Calculated properties

## ordered Sc0.75Al0.25N (C2/m, no. 12), (010) surface, 4.6 Å film
DFT (r2SCAN) results
electron affinity: 3.01 eV